Computed values

[PBE] trigonal Ga₃Al₃As₂PSb₃ (P31m), (101̄0)-oriented surface, 6.3 Å film: electron affinity = 4.62 eV